First-principles data

## LuO₈V₂Y [#119]
PET-OMAD-S (machine-learned potential) results
shear modulus (Hill average): 50.88 GPa
Young's modulus (Hill average): 134.2 GPa
highest zone-centre vibration of the computed cell: 879.9 cm⁻¹
energy of mixing from LuVO4 and YVO4 in the I41/amd structure: 3.011 meV/atom
Poisson's ratio (Hill average): 0.319
longitudinal speed of sound in a polycrystal: 6.041 km/s